| compound | system | method | remark | B-H bond length (min) [Å] | longest B–H bond length [Å] | d(B–B) [Å] | shortest adsorbate–surface B–Mo distance [Å] | maximum B–Mo bond distance to the substrate [Å] | height above the topmost non-hydrogen atom of the adsorbate-free surface [Å] |
|---|---|---|---|---|---|---|---|---|---|
| bare Mo(110) surface | B atom (in B2H5; bonded to 3 H and B, and to 3 Mo of the surface) of the adsorbed product of the step B2H6 → H* + B2H5* (B2H6 dissociates at its B-H bond), coverage 0.89 × 10¹⁴ cm⁻² | r2SCAN+rVV10 | the product may have lower forms | 1.28 | 1.35 | 1.78 | 2.29 | 2.59 | 1.8 |